DFT results

Task: estimate the r2SCAN+rVV10 on r2SCAN geometries result for the recoil ejection of Cu from the surface of adsorbate-free Cu(100) (kick along the outward normal to the Cu atom, which has 8 Cu-Cu bonds to the surface and is outermost, 1.01 nm² cell at 0 K) (remark: the same calculation in r2SCAN missed its lab check on differences between elements' cohesive energies).
Answer: unrelaxed removal energy of neutral Cu (all atoms fixed) 4.80 eV

Q: What does harmonic transition-state theory on rev-vdW-DF2 give for the loss of one H atom from adsorbed CH₂CNHCH to the Rh(111) surface, leaving CH₂CNHC* and H* (remark: this method missed its lab check on barriers)?
A: The decadic logarithm of the forward rate coefficient in s⁻¹ at 200 °C is 6.4, the decadic logarithm of the forward rate coefficient in s⁻¹ at 300 °C is 7.6, the decadic logarithm of the forward rate coefficient in s⁻¹ at 400 °C is 8.5 and the log10 of the reverse reaction rate per site in s⁻¹ at unit coverages and 300 °C is 7.5.

Q: What does HSE06 give for a Fe atom occupying an Al lattice site in corundum (aluminum(III) oxide) (charge -1, spin 2, about C1 symmetry, nucleus: O with 3 Al at 1.81 to 1.93 Å and 1 Fe at 2.14 Å, 2.14 Å from the atom with the most spin, mean of 3 alike)?
A: The principal component of A(¹⁷O) with the smallest absolute value is -7.69 MHz, the intermediate-magnitude principal value of the ¹⁷O hyperfine tensor is -8.24 MHz, the largest-magnitude principal value of the ¹⁷O hyperfine tensor is -14.6 MHz and the A_iso^core(¹⁷O) is 1.28 MHz.

Q: What does r²SCAN give for the vacancy–As complex (V_O–As_Si) in alpha-quartz silicon(IV) oxide (P3₂21) (most favourable atomic arrangement for each defect charge) (remark: not checked against measurements)?
A: The V_rel (q = 0) is -1.1 Å³.

Task: estimate the r²SCAN result for interstitial B at the coincidence interface of tetragonal MoSi2(110) with Si-terminated 3C-SiC(111) (one solute atom per 0.71 nm², matched at 4:9 surface cells, rotated by 0.1°, SiC strained by -2% and -2.3%) (remark: not checked against measurements; an idealized interface, with no sites tried inside the SiC; a lower, rearranged form isn't counted; includes a transfer of charge that parted faces wouldn't have).
Answer: ΔEFS of an interstitial solute, bulk MoSi₂ site to SiC fracture surface (negative if bound) -3.17 eV

Task: estimate the rev-vdW-DF2 result for C₆H₆ adlayer on the Si-terminated MoSi₂(112) surface (tetragonal phase) (surface cell area 1.65 nm²) (remark: not checked against measurements).
Answer: ΔE_ads per adsorbate (mean, 0.6 nm^-2, negative = exothermic) -0.82 eV, ΔE_ads per adsorbate (mean, 1.2 nm^-2, negative = exothermic) -0.78 eV and ΔE_ads per adsorbate (mean, 1.8 nm^-2, negative = exothermic) -0.68 eV

Q: What does r2SCAN-D4//ωB97X-D3(BJ) give for the gas-phase dissociative ionization e⁻ + BrNO → NBr⁺ + O + 2 e⁻ (remark: not checked against measurements)?
A: The thermochemical threshold at 0 K is 16.18 eV.

Q: What does ωB97M-V//ωB97X-D3(BJ) give for the gas-phase ion-pair formation e⁻ + In(NHMe) → In⁺ + NHMe⁻ + e⁻ (remark: not checked against measurements)?
A: The thermochemical threshold at 0 K is 8.04 eV.

Q: What does DD-r2SCAN give for a Zn atom occupying a Ga lattice site in β-gallium sesquioxide (most favourable atomic arrangement for each defect charge) (remark: the supercell may bias an open shell's anisotropy; not checked against measurements)?
A: The P_min (q = 0), lowest principal value of the elastic dipole tensor Pij (P > 0 for expansion) is 4.0 eV, the middle principal value of the elastic dipole tensor Pij at q = 0 (positive = expands the crystal) is 5.0 eV and the largest eigenvalue of the defect force-dipole tensor at charge 0 (positive when the defect expands the lattice) is 5.2 eV.

Q: What does r2SCAN+rVV10//rev-vdW-DF2 give for CH₃CH adsorbed on the Mo(321) surface (remark: the same calculation in rev-vdW-DF2 missed its lab check)?
A: The E_form using CH₄ gas and H₂ gas as references is 0.90 eV.

Task: estimate the r²SCAN result for polar orthorhombic (Pca21) HfO2 with Zr on 25% of the cation sites, with the dopants filling adjacent cation planes in turn, normal to the polar phase's c axis (stress-free, Hf24Zr8O64 cell).
Answer: mean static k value at fixed strain 22.6, ε11^S (static, a = long axis) 19.9, low-frequency dielectric constant along [010], clamped cell 24.8 and static relative permittivity εr along the polar c-axis at constant strain 23.1

Q: What does RPBE on r2SCAN geometries give for Al diffusion via vacancies in dimolybdenum nitride (I4₁/amd) (replacing molybdenum, with a molybdenum-site vacancy as its partner) (remark: the same calculation in r2SCAN missed its lab check; the host's order may not be its lowest; the perfect host can distort, which makes this less sure; the ideal crystal is unstable in this method; may not be converged with the cell's size)?
A: The activation energy of diffusion at a fixed vacancy concentration is 2.61 eV.

Task: estimate the PBE0-D3(BJ)/SMD//B3LYP-D4 with 12 explicit outer waters result for the aqueous ligand substitution [B(OH)₄]⁻ + H₂O₂ → [B(HO₂)(OH)₃]⁻ + H₂O (ligand, in any protonation state: peroxide) (remark: not checked against measurements, and ωB97M-V/SMD's mean absolute error on binding constants is 1.8 log units).
Answer: log K value for the reaction at 25 °C 0.4

Q: What does r2SCAN+rVV10 give for the reaction O-H* + HfCp(NMe2)3 → O-Hf(C5H5)(NMe2)2* + HNMe2 (HfCp(NMe2)3 = (cyclopentadienyl)tris(dimethylamido)hafnium) at a full inhibitor layer of acetylacetone (enol) (bound by Hacac + OH* → C5H7O2* + H2O; 3.3 per nm²), less one molecule per cell, on amorphous HfO2 with 6.7 OH per nm² (1.19 nm² cell) (remark: a surface atom is drawn up, over an unknown barrier; an unconfirmed saddle; one patch of a glass that a learned potential made)?
A: The dTS(H–N), reacting atoms is 1.42 Å, the dTS(Hf–O), reacting atoms is 2.32 Å, the dTS(O–H), reacting atoms is 1.11 Å and the dTS(Hf–N), reacting atoms is 2.26 Å.

Task: estimate the r²SCAN result for an O atom (bonded to 2 In and 3 Zn; to 2 In and 2 Zn without the defect; 3.19 Å from the defect) at an O vacancy (charge 0; the missing O was bonded to 2 In and 2 Zn; nearest metals Zn at 1.7 Å, In at 2.2 Å, In at 2.6 Å, Zn at 3.0 Å and Ga at 3.1 Å) in amorphous In-Ga-Zn oxide (In:Ga:Zn = 1:1:2) (remark: such values missed their lab check; a learned potential made the glass).
Answer: C_Q(¹⁷O) 1.88 MHz and electric field gradient asymmetry parameter 0.41

Q: What does HSE06//r2SCAN+rVV10 give for hydroxylated rutile SnO2(110), with 4.7 terminal OH and 4.7 bridging OH per nm², after adsorbing 0.8 HF per nm² (1.29 nm² surface cell) (remark: sensitive to the slab's thickness)?
A: The ΔE_vac vs. the unmodified surface (referenced to the potential deep in the slab) is 0.10 eV.